Crystal & Space group & Theory & E$_f$ [eV atom⁻¹] \\
\hline
V$_2$NbO$_7$ & No. 166 & r²SCAN & -2.66 \\
BiAgBa & No. 194 & PBE & -0.68 \\
SnIr$_3$Li$_4$C & No. 156 & r²SCAN & -0.17 \\
Rb2PdSe4S2 & P42/m & r²SCAN+rVV10 & -0.59 \\
Fe$_3$VTa$_2$Sb$_3$ & No. 44 & r²SCAN+rVV10 & -0.17 \\
yttrium dodecaboride & No. 225 & PBE & -0.25 \\
marcasite lithium superoxide & No. 58 & r²SCAN & -0.99 \\
AlHoS$_3$ & No. 155 & r²SCAN+rVV10 & -1.72 \\
NiCs$_2$O$_3$ & No. 71 & r²SCAN & -1.10 \\
Na5LiSb2 & P-6m2 & r²SCAN & -0.60 \\
Ba$_4$FeCrO$_{10}$C$_2$ & No. 1 & r²SCAN+U+rVV10 & -2.44 \\
H$_6$Si$_2$O & No. 44 & PBE & -0.41 \\
ZnLa$_2$K$_2$S$_5$ & No. 156 & r²SCAN+rVV10 & -1.89 \\
P3N3Br10 & Cm & r²SCAN+rVV10 & -0.26 \\
LaFeIrO6 & P21/m & r²SCAN+U & -1.90 \\
FeSr$_2$SbO$_6$ & No. 65 & r²SCAN+U & -2.43 \\